- SiI3OCH3 on Si-terminated NbSi2(10-12) with 11.7 O atoms per nm² preadsorbed, 1.53 nm² cell: rev-vdW-DF2 (remark: the surface itself rearranges; the layer has a lower arrangement that the search missed; may include a further rebuilding of the surface) r(C–H) within the adsorbate 1.10 Å, r(C–O) within the adsorbate 1.45 Å, r(O–Si) within the adsorbate 1.63 Å, longest silicon-iodine bond length in the adsorbate 2.49 Å
- SiH3CH3 adsorbed on Si-terminated NiSi2(111) precovered with 9.5 Cl per nm², 1.15 nm² cell: rev-vdW-DF2 (remark: the surface itself rearranges) r(C–H) within the adsorbate 1.10 Å, r(C–Si) within the adsorbate 1.88 Å, r(Si–H) within the adsorbate 1.49 Å